Computed values

Calculations on Si-site Co impurity at the 30-degree Shockley partial dislocation in Si (space group #227) (Burgers vector 1/6⟨112⟩, line along ⟨110⟩, glide plane (111), core structure: glide set, with its core atoms paired along the line, one defect per 15.4 Å of line) with r2SCAN yield a d_min(Co–X) in bulk, X = any neighboring atom, charge state -1 of 2.25 Å, a net charge on the cobalt atom from Löwdin population analysis, for the bulk defect with total charge -1 of 0.56 e and a Hirshfeld moment on the Co atom in the bulk crystal (q = -1) of 1.36 Bohr magnetons.
Calculations on Ta((CH3)3CN)(HN(CH3)2)(NH) adsorbed on N-terminated ε-TaN(10-11) with RPBE//rev-vdW-DF2 (remark: the same calculation in rev-vdW-DF2 missed its lab check) yield a formation energy relative to Ta(s), CH4(g), NH3(g) and H2(g) of 3.28 eV.